Computed values

HSE run on triclinic Ge4SeS3 [P-1], Ti atom occupying a Ge lattice site, ordered alloy, Wyckoff position 2i, coordinated by 3 S at an average distance of 2.44 Å (remark: less sure for a partly filled d or f shell; a charge may not be stable; this method missed its lab check) finished: transition level above valence band (0/-2) = 1.48 eV, transition level below conduction band (0/-2) = 0.16 eV
DD-RSH-CAM run on HfZrO4 [P-1], Ce atom occupying a Zr lattice site, ordered alloy (remark: less sure for a partly filled d or f shell; not checked against measurements) finished: transition level above valence band (0/-1) = 4.40 eV, transition level below conduction band (0/-1) = 2.13 eV
HSE run on C-type Sc2O3, K atom occupying a Sc lattice site, lattice site of multiplicity 8 and Wyckoff letter a, bonded to 6 O, bond lengths averaging 2.12 Å (remark: a charge may not be stable; the host's gap may be too narrow) finished: transition level above valence band (+2/+1) = 0.41 eV, transition level below conduction band (+2/+1) = 5.31 eV, transition level above valence band (+1/0) = 0.64 eV, transition level below conduction band (+1/0) = 5.07 eV, transition level above valence band (0/-1) = 0.95 eV, transition level below conduction band (0/-1) = 4.77 eV
HSE run on cubic MgZn7Se8 [F-43m], Sn atom occupying a Zn lattice site, ordered alloy, Wyckoff position 4b, coordinated by 4 Se at an average distance of 2.47 Å (remark: the host's gap may be too narrow) finished: transition level above valence band (+2/+1) = 1.21 eV, transition level below conduction band (+2/+1) = 1.29 eV, transition level above valence band (+1/0) = 1.56 eV, transition level below conduction band (+1/0) = 0.94 eV
r2SCAN+rVV10 with HSE06 band edges run on tetragonal Al2SbAs [P-4m2], Mo atom occupying an Al lattice site, ordered alloy (remark: spin-orbit coupling matters here, and is left out; less sure for a partly filled d or f shell) finished: transition level above valence band (+1/0) = 0.70 eV, transition level below conduction band (+1/0) = 0.64 eV
r2SCAN+rVV10 with HSE06 band edges run on cubic Al4Sb3As [P-43m], F atom occupying a Sb lattice site, ordered alloy (remark: spin-orbit coupling matters here, and is left out; a charge may not be stable) finished: transition level above valence band (+2/0) = 0.29 eV, transition level below conduction band (+2/0) = 1.13 eV, transition level above valence band (0/-2) = 1.39 eV, transition level below conduction band (0/-2) = 0.04 eV
DD-r2SCAN run on wurtzite GaN [P63mc], interstitial Fe, net spin 4 μB at charge +2 and 3 μB at charge +1 finished: transition level above valence band (+2/+1) = 2.03 eV, transition level below conduction band (+2/+1) = 1.66 eV
HISS run on CuAu-I ordered InGaAs2, Sb atom occupying a Ga lattice site, overall spin moment 0 μB when the defect charge is +2, 1 μB when it is +1 (remark: this method missed its lab check) finished: transition level above valence band (+2/+1) = 0.71 eV, transition level below conduction band (+2/+1) = 0.24 eV
HSE run on monoclinic GaAl7N8 [Cm], Ir atom occupying an Al lattice site, ordered alloy, Wyckoff position 4b, coordinated by 4 N at an average distance of 1.89 Å (remark: spin-orbit coupling matters here, and is left out; less sure for a partly filled d or f shell; the host's gap may be too narrow) finished: transition level above valence band (-1/-2) = 4.38 eV, transition level below conduction band (-1/-2) = 0.85 eV
PBEsol on r2SCAN geometries run on an extra Rh atom in amorphous Si2N2O, mean over cells' lowest sites (remark: not checked against measurements; a learned potential made the glass; the guest binds to a flaw of the glass in some cells) finished: transition level above valence band (0/-1) = 1.33 eV
HISS run on diamond-cubic Ge [Fd-3m], As on Ge's site next to P on Ge's site, net spin 1 μB at charge +1 and 0 μB at charge 0, in a metastable form at charge 0 (remark: the pair isn't bound at some charges; this method missed its lab check) finished: transition level above valence band (+1/0) = 0.58 eV, transition level below conduction band (+1/0) = 0.48 eV
r²SCAN run on monoclinic Ga2O3, complex of an O vacancy and a N atom occupying an O lattice site, 4-fold Ga-coordinated O site (mean distance 2.01 Å) and 3-fold Ga-coordinated O site (mean distance 1.87 Å), total magnetic moment 0 μB for q = +3 and 1 μB for q = +2 (remark: the pair isn't bound at some charges; one charge would lose its carrier to a band; this method missed its lab check) finished: transition level above valence band (+3/+2) = -0.01 eV, transition level below conduction band (+3/+2) = 3.03 eV
HSE run on cuprite (Cu2O), Cl atom occupying an O lattice site, net spin moment: 1 μB for charge 0, 0 μB for charge -1, metastable defect configuration for charge 0 (remark: it has rearranged away from the named sites; one charge is never the lowest (negative U)) finished: transition level above valence band (0/-1) = 0.71 eV, transition level below conduction band (0/-1) = 1.33 eV
HSE run on low quartz (SiO2), complex of an O vacancy and a Ge atom occupying a Si lattice site, overall spin moment 0 μB when the defect charge is 0, 1 μB when it is -1 (remark: the same atoms are lower as another defect) finished: transition level above valence band (0/-1) = 6.92 eV, transition level below conduction band (0/-1) = 0.90 eV
r²SCAN run on 4H-SiC, complex of a Cl atom occupying a C lattice site and an As atom occupying a Si lattice site, on the hexagonal site of Si and the quasi-cubic site of C, magnetic moment 0 μB at charge +2 and 1 μB at charge +1, metastable configuration at charge +1 (remark: this method missed its lab check) finished: transition level above valence band (+2/+1) = 1.93 eV, transition level below conduction band (+2/+1) = 0.68 eV
DD-RSH-CAM run on cubic Zn4SeS3 [P-43m], Ru atom occupying a Zn lattice site, ordered alloy (remark: less sure for a partly filled d or f shell) finished: transition level above valence band (+2/+1) = 0.67 eV, transition level below conduction band (+2/+1) = 3.04 eV, transition level above valence band (+1/0) = 1.08 eV, transition level below conduction band (+1/0) = 2.63 eV, transition level above valence band (0/-1) = 2.60 eV, transition level below conduction band (0/-1) = 1.10 eV
DD-r2SCAN run on c-BN, complex of a C atom occupying a B lattice site and a C atom occupying a B lattice site, minimum-energy configuration at every charge state (remark: not checked against measurements) finished: transition level above valence band (+1/0) = 4.60 eV, pressure coefficient of the transition level's height above the valence band (+1/0) = 16 meV/GPa, pressure coefficient of the transition level's depth below the conduction band (+1/0) = -12 meV/GPa
r²SCAN run on beta-Si3N4, complex of a Ti atom occupying a Si lattice site and a Mg atom occupying a Si lattice site, net spin moment: 0 μB for charge 0, 1 μB for charge -1, metastable defect configuration for charge -1 (remark: the spin is unsure; this method missed its lab check) finished: transition level above valence band (0/-1) = 0.25 eV, transition level below conduction band (0/-1) = 4.74 eV
HSE run on monoclinic HfO2 [P21/c], complex of a Nb atom occupying a Hf lattice site and a Mg atom occupying a Hf lattice site, minimum-energy configuration at every charge state (remark: the pair may not be bound; its two charges lie on unlike sites or axes; not checked against measurements) finished: transition level above valence band (-2/-3) = 5.03 eV, pressure coefficient of the transition level's height above the valence band (-2/-3) = 27 meV/GPa, pressure coefficient of the transition level's depth below the conduction band (-2/-3) = -27 meV/GPa
DD-r2SCAN run on monoclinic ZrO2, complex of an Y atom occupying a Zr lattice site and an Y atom occupying a Zr lattice site, minimum-energy configuration at every charge state (remark: the pair may not be bound; its two charges lie on unlike sites or axes; not checked against measurements) finished: transition level above valence band (0/-2) = 1.44 eV, pressure coefficient of the transition level's height above the valence band (0/-2) = 8 meV/GPa, pressure coefficient of the transition level's depth below the conduction band (0/-2) = -6 meV/GPa
r2SCAN with HSE06 band edges run on trigonal YOF, P atom occupying an O lattice site (remark: an unsure finite-size correction; the host's gap may be too narrow; this method missed its lab check) finished: transition level above valence band (+7/+5) = 2.50 eV, transition level below conduction band (+7/+5) = 4.14 eV
HSEsol run on rutile SnO2 [P42/mnm], In on Sn's site next to Nb on Sn's site, in its lowest form at each charge (remark: not checked against measurements) finished: transition level above valence band (+1/0) = 0.16 eV, pressure coefficient of the transition level's height above the valence band (+1/0) = -6 meV/GPa, pressure coefficient of the transition level's depth below the conduction band (+1/0) = 59 meV/GPa
DD-RSH-CAM + a hydrogenic model with r2SCAN's band mass run on rock-salt PbSe [Fm-3m], La on Pb's site (remark: spin-orbit coupling matters here, and is left out; less sure for a partly filled d or f shell; this method missed its lab check) finished: transition level above valence band (+1/0) = 0.54 eV, transition level below conduction band (+1/0) = 0.00 eV
DD-r2SCAN run on MgO [Fm-3m], Nb on Mg's site, net spin 2 μB at charge +1 and 3 μB at charge 0 finished: transition level above valence band (+1/0) = 5.68 eV, transition level below conduction band (+1/0) = 2.95 eV
DD-r2SCAN run on wurtzite ZnO [P63mc], N on O's site next to a vacancy of Zn, net spin 1 μB at charge +2 and 2 μB at charge +1 (remark: one charge is never the lowest (negative U); the same atoms are lower as another defect; it has rearranged away from the named sites) finished: transition level above valence band (+2/+1) = 1.74 eV, transition level below conduction band (+2/+1) = 1.61 eV
HSE06 + a hydrogenic model with r2SCAN's band mass run on zinc-blende GaSb [F-43m], Be atom occupying a Ga lattice site (remark: an unsure finite-size correction; spin-orbit coupling matters here, and is left out; not checked against measurements) finished: transition level above valence band (0/-1) = 0.02 eV, transition level below conduction band (0/-1) = 0.86 eV
HSE run on quartz-type GeO2, Mg atom occupying a Ge lattice site, magnetic moment 4 μB in charge state +2 and 3 μB in charge state +1, metastable configuration in charge states +2 and +1 (remark: the same atoms are lower as another defect) finished: transition level above valence band (+2/+1) = 0.55 eV, transition level below conduction band (+2/+1) = 5.03 eV
r2SCAN+rVV10 on r2SCAN geometries run on Fe atom inserted into amorphous Si3N4, mean of per-cell minimum-energy sites (remark: not checked against measurements; a learned potential made the glass; the guest binds to a flaw of the glass in some cells) finished: transition level above valence band (+2/+1) = 1.27 eV
HSE run on zinc-blende AlAs [F-43m], Zn atom occupying an Al lattice site, minimum-energy configuration at every charge state (remark: not checked against measurements) finished: transition level above valence band (0/-1) = 0.13 eV, pressure coefficient of the transition level's height above the valence band (0/-1) = 0 meV/GPa, pressure coefficient of the transition level's depth below the conduction band (0/-1) = -21 meV/GPa
DD-r2SCAN run on diamond cubic Si [Fd-3m], complex of substitutional Te and substitutional Bi, minimum-energy configuration at every charge state finished: transition level above valence band (+1/0) = 0.95 eV, pressure coefficient of the transition level's height above the valence band (+1/0) = -10 meV/GPa, pressure coefficient of the transition level's depth below the conduction band (+1/0) = -7 meV/GPa
r2SCAN with HSE06 band edges run on rutile MgF2, Au at an interstitial site (remark: a lower state may be missing; spin-orbit coupling matters here, and is left out; less sure for a partly filled d or f shell; an unsure finite-size correction; the carriers may be the host's own; a charge may not be stable; the host's gap may be too narrow; the guest may have taken a host atom's site) finished: transition level above valence band (+3/+2) = 1.00 eV, transition level below conduction band (+3/+2) = 8.47 eV
HSE run on a vacancy of Pt beside an adatom of H in free-standing monolayer 1T-PtSe2 (remark: the same atoms are lower as another defect; such values missed their lab check) finished: transition level above valence band (+1/0) = 0.81 eV, transition level below conduction band (+1/0) = 1.17 eV, transition level relative to the vacuum level (+1/0) = -5.32 eV